formula & case & functional & remark & result \\
\hline
uncovered (0001) face of ruthenium & O atom (in CH3O2S; bonded to S, and to Ru of the surface; one of 2 alike) of reacted MeSO3H (split into CH3O2S (on Ru) and OH (on Ru)), coverage 0.99 per nm² & r2SCAN ΔSCF on r2SCAN+rVV10 geometries & its lab check passed, but had no case like this; other products may be lower & core-level O 1s binding energy (from the Fermi level, calibrated to one measured line) 530.92 eV \\
amorphous Al$_{2}$O$_{3}$ with 7.2 F atoms/nm² & surface O atom (bonded to 2 Al, and to B of the adsorbate; 0.3 Å below the adsorbate-free surface's top heavy atom) beside intact adsorbed BCl3, coverage 0.90 per nm² & PBEsol ΔSCF on r2SCAN+rVV10 geometries & its lab check passed, but had no case like this; one small patch, and a learned potential made the glass; the surface is metastable, as it has a lower form; partly dissociated, with a bond stretched by over 18%; at best metastable, as a reacted form is lower; a bond of the surface opens & core-level O 1s binding energy (from the vacuum level of the adsorbate-free surface, calibrated to one measured line) 538.31 eV; core-level O 1s binding-energy shift (relative to the substrate's own line) 0.57 eV \\
hydroxylated monoclinic HfO2(-111), with 2.3 terminal OH and 2.3 bridging OH per nm² & surface O atom (bonded to 3 Hf, and to Ti of the adsorbate; 1.2 Å below the adsorbate-free surface's top heavy atom) beside the adsorbed product of the step O-H* + TiCl4 → O-TiCl3* + HCl, coverage 0.76 per nm² & PBEsol ΔSCF on r2SCAN+rVV10 geometries & its lab check passed, but had no case like this; the product may have lower forms & core-level O 1s binding energy (from the vacuum level of the adsorbate-free surface, calibrated to one measured line) 535.42 eV; core-level O 1s binding-energy shift (relative to the substrate's own line) 0.07 eV \\
bare MgO(100) & surface O atom (bonded to 4 Mg, and to Si of the adsorbate; 0.5 Å above the adsorbate-free surface's top heavy atom) beside the adsorbed product of the step SiMe3(NMe2) → SiMe3* + NMe2*, coverage 0.71 per nm² & PBEsol ΔSCF on r2SCAN+rVV10 geometries & its lab check passed, but had no case like this; the product may have lower forms & core-level O 1s binding energy (from the vacuum level of the adsorbate-free surface, calibrated to one measured line) 535.62 eV; core-level O 1s binding-energy shift (relative to the substrate's own line) 1.58 eV \\
α-cristobalite SiO$_{2}$(101) slab with single (Q3) silanols at a coverage of 4.9 nm⁻² & surface O atom (bonded to H, and to C of the adsorbate; accepting an H bond from O, donating an H bond to O; 1.3 Å above the adsorbate-free surface's top heavy atom) beside reacted butanal (turned into C4H9O2 (with OH from the slab, on Si)), coverage 0.61 per nm² & PBEsol ΔSCF on r2SCAN+rVV10 geometries & its lab check passed, but had no case like this; other products may be lower & core-level O 1s binding energy (from the vacuum level of the adsorbate-free surface, calibrated to one measured line) 538.50 eV; core-level O 1s binding-energy shift (relative to the substrate's own line) 0.56 eV \\
bare amorphous InGaZnO$_{4}$ substrate & surface O atom (bonded to H, Ga and In; donating an H bond to O; 0.3 Å below the adsorbate-free surface's top heavy atom) beside reacted HBr (split into Br (on Zn) and H (on O)), coverage 0.86 per nm² & HSE06 ΔSCF on r2SCAN+rVV10 geometries & its lab check passed, but had no case like this; one small patch, and a learned potential made the glass; other products may be lower & core-level O 1s binding energy (from the vacuum level of the adsorbate-free surface, calibrated to one measured line) 538.38 eV; core-level O 1s binding-energy shift (relative to the substrate's own line) 2.34 eV \\
metal-insulator-metal structure with Ru(0001) electrodes and an amorphous Al$_{2}$O$_{3}$ dielectric & O atom (bonded to 2 Al at 1.76 to 1.79 Å and 1 Ru at 2.12 Å; 2.2 Å into the amorphous Al2O3 from the electrode's outer plane) in a stack & PBEsol ΔSCF on r2SCAN geometries & atoms' shifts narrowly missed their lab check; one small model of the interface; the stack has a lower, rebuilt form; the oxide's binding energies are probably too high & core-level O 1s binding energy (from the Fermi level, calibrated to one measured line) 530.30 eV \\
Mo(110), with half a layer of O in threefold hollows (2×1) & O atom (in C4H10AlO; bonded to C and Al, and to Mo of the surface) of reacted AlMe2(OiPr) (split into C4H10AlO (on Mo and O) and CH3 (on Mo)), coverage 0.89 per nm² & RPBE ΔSCF on r2SCAN+rVV10 geometries & its lab check passed, but had no case like this; other products may be lower & core-level O 1s binding energy (from the Fermi level, calibrated to one measured line) 531.67 eV \\